{"compound": "rutile GeO2 (P42/mnm) with Hf on 6.25% of the Ge sites (2.2×10²¹ cm⁻³)", "system": "periodic array of neutral dopants, at the undoped r2SCAN lattice, no spin-orbit coupling", "method": "TASK on r2SCAN geometries", "remark": "not checked against measurements", "free carriers per dopant in the host bands": 0.00}
{"compound": "InGaZnO4 (R3m) with P on 11.1% of the In sites (1.4×10²¹ cm⁻³)", "system": "crystal with Ga and Zn in separate layers, periodic array of neutral dopants, at the undoped r2SCAN lattice, site symmetry m, no spin-orbit coupling", "method": "r2SCAN meta-GGA", "remark": "not checked against measurements; another form is close in energy, and other methods may prefer it; one dopant per cell can't show mixed charge states", "free carriers per dopant in the host bands": 0.00}
{"compound": "GaAlAs2 (space group P-4m2) in which C replaces 6.25% of the Al atoms (6.8×10²⁰ cm⁻³)", "system": "ordered alloy phase, periodic dopants in the neutral charge state, undoped r2SCAN lattice vectors, spin-orbit effects omitted", "method": "TASK on r2SCAN geometries", "remark": "not checked against measurements; one dopant per cell can't show mixed charge states", "free carriers per dopant in the host bands": 0.00}
{"compound": "2H-WS2 (space group P63/mmc) with Te replacing 2.08% of the S atoms (7.7×10²⁰ cm⁻³)", "system": "non-SOC calculation, bulk layered phase, ordered array of charge-neutral dopants, undoped lattice constants from r2SCAN+rVV10", "method": "r2SCAN on r2SCAN+rVV10 geometries", "remark": "not checked against measurements", "free carriers per dopant in the host bands": 0.00}
{"compound": "Al-site-doped AlN (P63mc, [Y]/([Y]+[Al]) = 2.78%, N_Y = 1.3×10²¹ cm⁻³)", "system": "periodically doped with neutral impurities, r2SCAN cell parameters from before doping, excluding SOC", "method": "r2SCAN meta-GGA", "remark": "not checked against measurements", "free carriers per dopant in the host bands": 0.00}
{"compound": "HfS2, P-3m1 phase, with 2.08% of Hf replaced by Re (3.1 × 10^20 cm^-3)", "system": "non-SOC calculation, bulk layered phase, ordered array of charge-neutral dopants, undoped lattice constants from r2SCAN+rVV10", "method": "LAK on r2SCAN+rVV10 geometries", "remark": "not checked against measurements; one dopant per cell can't show mixed charge states", "free carriers per dopant in the host bands": 0.00}
{"compound": "Mo_Ge-doped rutile-type GeO2 (P42/mnm) at 4.17% Ge-site occupancy (1.5×10^21 cm^-3)", "system": "periodically doped with neutral impurities, r2SCAN cell parameters from before doping, excluding SOC", "method": "HSE06 on r2SCAN geometries", "remark": "not checked against measurements; one dopant per cell can't show mixed charge states", "free carriers per dopant in the host bands": 0.00}
{"compound": "InAlP2(P-4m2):O_P 1.56%, 3.4×10²⁰ cm⁻³", "system": "ordered alloy phase, periodic dopants in the neutral charge state, undoped r2SCAN lattice vectors, spin-orbit effects omitted", "method": "LAK on r2SCAN geometries", "remark": "not checked against measurements; one dopant per cell can't show mixed charge states", "free carriers per dopant in the host bands": 0.00}
{"compound": "Al-doped GaAs (F-43m, 6.9×10²⁰ cm⁻³, 3.12% of Ga sites substituted)", "system": "periodically doped with neutral impurities, r2SCAN cell parameters from before doping, excluding SOC", "method": "r2SCAN meta-GGA", "remark": "not checked against measurements", "free carriers per dopant in the host bands": 0.00}
{"compound": "2H-MoSe2 (space group P63/mmc) with Fe replacing 4.17% of the Mo atoms (6.7×10²⁰ cm⁻³)", "system": "bulk vdW solid, neutral dopant array, undoped-host lattice parameters from r2SCAN+rVV10, site point group mm2, SOC off", "method": "TASK on r2SCAN+rVV10 geometries", "remark": "not checked against measurements; another form is close in energy, and other methods may prefer it; one dopant per cell can't show mixed charge states", "free carriers per dopant in the host bands": 0.00}